an isolated pair of neutral Cl and Mo atoms, lowest electronic state found, head-on collision, by centre-of-mass energy; scalar-relativistic LDA (remark: not checked against measurements); minimum interatomic separation R$_{min}$ in a collision at 1 eV 1.682 Å; minimum interatomic separation R$_{min}$ in a collision at 3 eV 1.624 Å; minimum interatomic separation R$_{min}$ in a collision at 10 eV 1.482 Å; minimum interatomic separation R$_{min}$ in a collision at 30 eV 1.282 Å; minimum interatomic separation R$_{min}$ in a collision at 100 eV 1.023 Å; minimum interatomic separation R$_{min}$ in a collision at 300 eV 0.792 Å
an isolated pair of neutral Br and Bi atoms, lowest electronic state found, head-on collision, by centre-of-mass energy; scalar-relativistic CCSD(T) (remark: not checked against measurements); minimum interatomic separation R$_{min}$ in a collision at 300 eV 0.972 Å; minimum interatomic separation R$_{min}$ in a collision at 1000 eV 0.720 Å; minimum interatomic separation R$_{min}$ in a collision at 3000 eV 0.522 Å
isolated neutral Mn–Fe atom pair, lowest state identified, atoms colliding head-on, vs. initial relative kinetic energy; scalar-relativistic r2SCAN (remark: not checked against measurements); minimum interatomic separation R$_{min}$ in a collision at 1000 eV 0.512 Å; minimum interatomic separation R$_{min}$ in a collision at 3000 eV 0.3548 Å
isolated neutral K–Ir atom pair, lowest state identified, atoms colliding head-on, vs. initial relative kinetic energy; scalar-relativistic LDA (remark: not checked against measurements); minimum interatomic separation R$_{min}$ in a collision at 300 eV 0.842 Å; minimum interatomic separation R$_{min}$ in a collision at 1000 eV 0.615 Å; minimum interatomic separation R$_{min}$ in a collision at 3000 eV 0.4358 Å
isolated neutral Se–Bi atom pair, lowest state identified, atoms colliding head-on, vs. initial relative kinetic energy; scalar-relativistic r2SCAN (remark: not checked against measurements); minimum interatomic separation R$_{min}$ in a collision at 300 eV 0.960 Å; minimum interatomic separation R$_{min}$ in a collision at 1000 eV 0.712 Å; minimum interatomic separation R$_{min}$ in a collision at 3000 eV 0.518 Å
isolated neutral S–Se atom pair, lowest state identified, atoms colliding head-on, vs. initial relative kinetic energy; scalar-relativistic ωB97M-V (remark: not checked against measurements); minimum interatomic separation R$_{min}$ in a collision at 1 eV 1.607 Å; minimum interatomic separation R$_{min}$ in a collision at 3 eV 1.553 Å; minimum interatomic separation R$_{min}$ in a collision at 10 eV 1.431 Å; minimum interatomic separation R$_{min}$ in a collision at 30 eV 1.251 Å; minimum interatomic separation R$_{min}$ in a collision at 100 eV 0.991 Å; minimum interatomic separation R$_{min}$ in a collision at 300 eV 0.734 Å
isolated neutral Sr–Lu atom pair, lowest state identified, atoms colliding head-on, vs. initial relative kinetic energy; scalar-relativistic Hartree-Fock (remark: not checked against measurements); minimum interatomic separation R$_{min}$ in a collision at 1000 eV 0.687 Å; minimum interatomic separation R$_{min}$ in a collision at 3000 eV 0.508 Å
isolated neutral Tc–Ba atom pair, lowest state identified, atoms colliding head-on, vs. initial relative kinetic energy; scalar-relativistic MP2 (remark: not checked against measurements; less sure, as one determinant describes the pair poorly); minimum interatomic separation R$_{min}$ in a collision at 3000 eV 0.516 Å
isolated neutral Ti–Zn atom pair, lowest state identified, atoms colliding head-on, vs. initial relative kinetic energy; scalar-relativistic MP2 (remark: not checked against measurements); minimum interatomic separation R$_{min}$ in a collision at 1 eV 2.167 Å; minimum interatomic separation R$_{min}$ in a collision at 3 eV 1.881 Å; minimum interatomic separation R$_{min}$ in a collision at 10 eV 1.542 Å; minimum interatomic separation R$_{min}$ in a collision at 30 eV 1.247 Å; minimum interatomic separation R$_{min}$ in a collision at 100 eV 0.965 Å; minimum interatomic separation R$_{min}$ in a collision at 300 eV 0.728 Å
isolated neutral Xe–Re atom pair, lowest state identified, atoms colliding head-on, vs. initial relative kinetic energy; scalar-relativistic CCSD(T) (remark: not checked against measurements; lacks spin-orbit coupling, which matters here); minimum interatomic separation R$_{min}$ in a collision at 1 eV 2.687 Å; minimum interatomic separation R$_{min}$ in a collision at 3 eV 2.277 Å; minimum interatomic separation R$_{min}$ in a collision at 10 eV 1.909 Å; minimum interatomic separation R$_{min}$ in a collision at 30 eV 1.606 Å; minimum interatomic separation R$_{min}$ in a collision at 100 eV 1.295 Å
isolated neutral N–Cu atom pair, lowest state identified, atoms colliding head-on, vs. initial relative kinetic energy; scalar-relativistic PBE0 (remark: not checked against measurements); minimum interatomic separation R$_{min}$ in a collision at 1000 eV 0.3699 Å; minimum interatomic separation R$_{min}$ in a collision at 3000 eV 0.2288 Å
an isolated pair of neutral Mg and P atoms, lowest electronic state found, head-on collision, by centre-of-mass energy; scalar-relativistic LDA (remark: not checked against measurements); minimum interatomic separation R$_{min}$ in a collision at 1000 eV 0.3758 Å; minimum interatomic separation R$_{min}$ in a collision at 3000 eV 0.2306 Å
isolated neutral Co–Cd atom pair, lowest state identified, atoms colliding head-on, vs. initial relative kinetic energy; scalar-relativistic LDA (remark: not checked against measurements); minimum interatomic separation R$_{min}$ in a collision at 1 eV 1.936 Å; minimum interatomic separation R$_{min}$ in a collision at 3 eV 1.805 Å; minimum interatomic separation R$_{min}$ in a collision at 10 eV 1.580 Å; minimum interatomic separation R$_{min}$ in a collision at 30 eV 1.345 Å; minimum interatomic separation R$_{min}$ in a collision at 100 eV 1.078 Å; minimum interatomic separation R$_{min}$ in a collision at 300 eV 0.833 Å
isolated neutral N–Rb atom pair, lowest state identified, atoms colliding head-on, vs. initial relative kinetic energy; scalar-relativistic Hartree-Fock (remark: not checked against measurements); minimum interatomic separation R$_{min}$ in a collision at 1000 eV 0.4087 Å; minimum interatomic separation R$_{min}$ in a collision at 3000 eV 0.2605 Å
isolated neutral Ni–Cd atom pair, lowest state identified, atoms colliding head-on, vs. initial relative kinetic energy; scalar-relativistic r2SCAN (remark: not checked against measurements); minimum interatomic separation R$_{min}$ in a collision at 1000 eV 0.613 Å; minimum interatomic separation R$_{min}$ in a collision at 3000 eV 0.4421 Å
isolated neutral Mn–Os atom pair, lowest state identified, atoms colliding head-on, vs. initial relative kinetic energy; scalar-relativistic LDA (remark: not checked against measurements; lacks spin-orbit coupling, which matters here); minimum interatomic separation R$_{min}$ in a collision at 1 eV 1.530 Å; minimum interatomic separation R$_{min}$ in a collision at 3 eV 1.487 Å; minimum interatomic separation R$_{min}$ in a collision at 10 eV 1.387 Å; minimum interatomic separation R$_{min}$ in a collision at 30 eV 1.243 Å; minimum interatomic separation R$_{min}$ in a collision at 100 eV 1.043 Å
isolated neutral C–Kr atom pair, lowest state identified, atoms colliding head-on, vs. initial relative kinetic energy; scalar-relativistic MP2 (remark: not checked against measurements); minimum interatomic separation R$_{min}$ in a collision at 1 eV 1.873 Å; minimum interatomic separation R$_{min}$ in a collision at 3 eV 1.598 Å; minimum interatomic separation R$_{min}$ in a collision at 10 eV 1.320 Å; minimum interatomic separation R$_{min}$ in a collision at 30 eV 1.084 Å; minimum interatomic separation R$_{min}$ in a collision at 100 eV 0.829 Å; minimum interatomic separation R$_{min}$ in a collision at 300 eV 0.592 Å
isolated neutral Br–Pd atom pair, lowest state identified, atoms colliding head-on, vs. initial relative kinetic energy; scalar-relativistic Hartree-Fock (remark: not checked against measurements); minimum interatomic separation R$_{min}$ in a collision at 1 eV 1.912 Å; minimum interatomic separation R$_{min}$ in a collision at 3 eV 1.816 Å; minimum interatomic separation R$_{min}$ in a collision at 10 eV 1.621 Å; minimum interatomic separation R$_{min}$ in a collision at 30 eV 1.392 Å; minimum interatomic separation R$_{min}$ in a collision at 100 eV 1.127 Å; minimum interatomic separation R$_{min}$ in a collision at 300 eV 0.899 Å
isolated neutral Ta–W atom pair, lowest state identified, atoms colliding head-on, vs. initial relative kinetic energy; scalar-relativistic r2SCAN (remark: not checked against measurements; lacks spin-orbit coupling, which matters here); minimum interatomic separation R$_{min}$ in a collision at 1 eV 1.718 Å; minimum interatomic separation R$_{min}$ in a collision at 3 eV 1.667 Å; minimum interatomic separation R$_{min}$ in a collision at 10 eV 1.552 Å; minimum interatomic separation R$_{min}$ in a collision at 30 eV 1.395 Å; minimum interatomic separation R$_{min}$ in a collision at 100 eV 1.181 Å
Xe + Xe system (two neutral atoms in free space), lowest state identified, atoms colliding head-on, vs. initial relative kinetic energy; scalar-relativistic PBE0 (remark: the same calculation in r2SCAN missed its lab check on noble gases' repulsion below 80 eV); minimum interatomic separation R$_{min}$ in a collision at 1 eV 2.996 Å; minimum interatomic separation R$_{min}$ in a collision at 3 eV 2.628 Å; minimum interatomic separation R$_{min}$ in a collision at 10 eV 2.200 Å; minimum interatomic separation R$_{min}$ in a collision at 30 eV 1.798 Å; minimum interatomic separation R$_{min}$ in a collision at 100 eV 1.375 Å; minimum interatomic separation R$_{min}$ in a collision at 300 eV 1.047 Å
isolated neutral K–Pd atom pair, lowest state identified, atoms colliding head-on, vs. initial relative kinetic energy; scalar-relativistic ωB97M-V (remark: not checked against measurements); minimum interatomic separation R$_{min}$ in a collision at 1000 eV 0.580 Å; minimum interatomic separation R$_{min}$ in a collision at 3000 eV 0.3954 Å
isolated neutral Be–Zn atom pair, lowest state identified, atoms colliding head-on, vs. initial relative kinetic energy; scalar-relativistic PBE0 (remark: not checked against measurements); minimum interatomic separation R$_{min}$ in a collision at 1000 eV 0.2984 Å; minimum interatomic separation R$_{min}$ in a collision at 3000 eV 0.1813 Å
an isolated pair of neutral Al and Y atoms, lowest electronic state found, head-on collision, by centre-of-mass energy; scalar-relativistic LDA (remark: not checked against measurements); minimum interatomic separation R$_{min}$ in a collision at 1000 eV 0.506 Å; minimum interatomic separation R$_{min}$ in a collision at 3000 eV 0.3314 Å
isolated neutral Sc–Fe atom pair, lowest state identified, atoms colliding head-on, vs. initial relative kinetic energy; scalar-relativistic r2SCAN (remark: not checked against measurements); minimum interatomic separation R$_{min}$ in a collision at 1000 eV 0.503 Å; minimum interatomic separation R$_{min}$ in a collision at 3000 eV 0.3369 Å